{"compound": "ordered BeHg0.5Zn1.5Te3", "space_group": "P3m1", "method": "DFT (PBEsol)", "θ_D from elastic constants [K]": 221.5}
{"compound": "SrLaIr intermetallic", "space_group": "Cmcm", "method": "vdW-DF", "computed band gap [eV]": 0.00}
{"compound": "Al3BN3P", "space_group": "P3m1", "system": "on the lattice of Ga3BN3P", "method": "r2SCANh", "computed minimum vertical band gap [eV]": 2.092}
{"compound": "NaBTiO4", "space_group": "I-4", "method": "hybrid DFT (HSE06)", "lowest optical-branch frequency at the BZ center (negative for an imaginary mode) [cm-1]": 123.2}
{"compound": "Y6In2O (yttrium indium oxide)", "space_group": "Fm-3m", "method": "DFT (PBEsol)", "K_0 [GPa]": 67}
{"compound": "Mg2Pd3Si (magnesium palladium silicide)", "space_group": "R-3m", "method": "DFT (r2SCAN)", "atomic volume [Å³ per atom]": 16.0}
{"compound": "K2AlH5 (potassium aluminum hydride)", "space_group": "P4/mmm", "method": "DFT (PBEsol)", "lowest optical-branch frequency at the BZ center (negative for an imaginary mode) [cm-1]": 103.8, "mean high-frequency relative permittivity": 3.062, "long-wavelength refractive index n_∞ averaged over polarisation directions": 1.750, "Δn (n_e − n_o)": 0.119}
{"compound": "NaMg2AlS4", "space_group": "I-42m", "system": "+2.4% biaxial strain in the (100) plane, other dimensions held", "method": "DFT (PBEsol)", "E_strain [meV/atom]": 8.190, "⟨σ_∥⟩ (tension positive) [GPa]": 2.321}
{"compound": "Ga2SnS", "space_group": "I-42d", "method": "DFT (r2SCAN)", "orientationally averaged effective hole mass (harmonic average) [m0]": 0.126, "highest Γ-point phonon frequency of the simulation cell [cm-1]": 257.3}
{"compound": "L12 TaAl3", "method": "DFT (r2SCAN)", "density of states within about 0.2 eV of the Fermi energy [states/eV per atom]": 0.500, "average band velocity magnitude at E_F [10⁵ m/s]": 6.054, "direction-averaged ω_p [eV]": 6.307, "directionally averaged resistivity–mean free path product [10⁻¹⁶ Ω m²]": 8.778}
{"compound": "Ba2HgO2Cl2", "space_group": "C2/m", "method": "MACE-MPA-0+D3(BJ) (machine-learned potential)", "ΔE_f [eV per atom]": -2.26}
{"compound": "ordered Mg0.4Cd0.6S", "space_group": "R-3m", "method": "DFT (r2SCAN)", "lowest optical-branch frequency at the BZ center (negative for an imaginary mode) [cm-1]": 52.79, "mean high-frequency relative permittivity": 6.423, "long-wavelength refractive index n_∞ averaged over polarisation directions": 2.534}